Computed values

DD-RSH-CAM gives platinum replacing silicon in zircon-type hafnium silicate a r_min(Pt–O), charge state q = -4 of 1.95 Å and a Pt off-site displacement, q = -4 of 0.89 Å.